- t-ZrO2, Cd_Zr, sublattice concentration 1/16: r2SCAN+D3(BJ)-ATM ΔE_sub 11.66 eV